DFT results

Si diffusion along the coincidence interface of Ir(111) with Si-terminated 3C-SiC(111), commensurate 4:3 interface supercell, rotated 30°, SiC strained 1.9%/1.9% / r2SCAN (remark: this method missed its lab check; an idealized interface) / E_m(Si_Ir–V_Ir) along [-101]: 2.01 eV / E_m(Si_Ir–V_Ir) along [1-21]: 2.01 eV / diffusion barrier of the Si interstitial or interstitialcy along [-101]: 1.59 eV / diffusion barrier of the Si interstitial or interstitialcy along [1-21]: 1.59 eV